First-principles data

| formula | symmetry | system | method | result |
|---|---|---|---|---|
| orthorhombic ordered In0.2Al0.8Sb(010) | #44 | AlSb termination above InSb, from the bulk band edges | r2SCAN+rVV10 | electron affinity 3.62 eV |
| cubic SnS2 | #227 | interstitial hydrogen (H_{i}), under the most favorable growth conditions for the defect | r2SCAN with HSE06 band edges | formation energy (E_F = E_g/2) 0.51 eV |
| monoclinic SrLaGaS4(011) | #11 | S termination above Sr | r2SCAN+rVV10 | change in distance of the outermost S atoms from the slab midplane on relaxation -0.21 Å |
| EuSi2 | I41/amd | (001) surface, ending in half a plane of Si over half a plane of Si and Eu | r2SCAN meta-GGA | γ_surf 1.20 J/m² |
| eta carbide (Fe2C) | - | (110) surface, Fe termination above Fe and 2 C | r2SCAN meta-GGA | mean of the two principal surface stresses (tension positive) 1.3 N/m |
| tetragonal AgGaTe2(100) | #115 | AgTe termination above GaTe | r2SCAN+rVV10 | workfunction 5.24 eV |
| monoclinic Mg6Se5S | #12 | fluorine atom occupying a sulfur lattice site (F_{S}) | DD-RSH-CAM | donor level (+/0) above E_v 3.22 eV; donor level (+/0) below E_c 0.01 eV; acceptor level (0/-) above E_v 3.23 eV; acceptor level (0/-) below E_c 0.00 eV |
| tetragonal Sc5Sb4Te(310) | #87 | Sc5Sb4Te termination above Sc5Sb4Te | r2SCAN+rVV10 | γ_surf 0.69 J/m² |
| CaTi5O11 | Pnma | (100) surface, ending in 2 O over 2 Ti and 3 O, from the bulk band edges | r2SCAN meta-GGA | ionization energy 6.67 eV |
| BaSb2O6 | P-31m | (0001) surface, ending in half a plane of Ba over 3 O, from the bulk band edges | r2SCAN meta-GGA | ionization energy 4.85 eV |
| monoclinic LiLa2IrO6(010) | #14 | O termination above O | r2SCAN meta-GGA | γ_surf 1.16 J/m² |
| Ag2P3 | C2/m | Se on P's site, site 8j at 0.17 0.38 0.68, in the growth that favours it most | r2SCAN with HSE06 band edges | formation energy at the VBM for charge state +1 0.51 eV; formation energy at the VBM for charge state 0 1.31 eV; formation energy at the VBM for charge state -1 2.29 eV |
| monoclinic MnV5O12(001) | #5 | a half-occupied layer of O termination above O and MnV2O2 | r2SCAN meta-GGA | workfunction 5.03 eV |
| tetragonal HoFe4Al8(110) | #139 | a half-occupied layer of Fe termination above 2 Al | r2SCAN meta-GGA | workfunction 4.23 eV |
| monoclinic Sr2V3O8(110) | #12 | O termination above O and SrV, from the bulk band edges | HSE06 hybrid DFT | electron affinity 2.87 eV |
| YZr4O9 | P1 | (203) surface, ending in Zr2O4 over YZrO3, from the bulk band edges | HSE06 hybrid DFT | electron affinity 1.85 eV |